Simulation summary

AlInO3 [C2/m, monoclinic] / rVV10 / formation energy per atom: -2.39 eV per atom
GeSi5C5Sn [P3m1, trigonal] / PBEsol / formation energy per atom: 0.19 eV per atom
Cs6B2S5O [Pm] / HSE06 (remark: doubtful: it includes the strain energy of another functional's geometry) / formation energy per atom: -1.26 eV per atom
Zn3BeSeS3 [Pmm2, orthorhombic] / r2SCAN / formation energy per atom: -0.99 eV per atom